At the ωB97X-D3(BJ) level, the gas-phase ligand exchange Rh(EtCp)(chd) + AlH3 → RhH(chd) + AlH2(EtCp) (chd: 1,3-cyclohexadiene) shows a transition-state entropy at 298 K and 1 bar (relative to the separated reactants, singlet path, step 1 of 2) of -158.9 J/(mol K) and a zero-point contribution to the transition-state enthalpy (relative to the separated reactants, singlet path, step 1 of 2) of 6.3 kJ/mol.
According to ωB97X-D3(BJ), the gas-phase ligand exchange Ti(CH3)2Cp2 + AlH3 → TiH(CH3)2Cp + AlH2Cp has a transition-state entropy at 298 K and 1 bar (relative to the separated reactants, singlet path, step 2 of 2) of -153.3 J/(mol K) and a zero-point contribution to the transition-state enthalpy (relative to the separated reactants, singlet path, step 2 of 2) of 7.2 kJ/mol.